First-principles data

## stannite Cu2CdSiTe4 (I-42m)
r²SCAN with spin-orbit coupling results
r2SCAN VBM valley splitting: 0.000 meV

## ZnCd2MgTe4 (I-4)
r²SCAN with spin-orbit coupling results
r2SCAN VBM valley splitting: 0.000 meV

## chalcopyrite silver gallium telluride
r²SCAN with spin-orbit coupling results
r2SCAN VBM valley splitting: 0.000 meV

## Cd4Te3Se (P-43m)
r²SCAN with spin-orbit coupling results
r2SCAN VBM valley splitting: 0.000 meV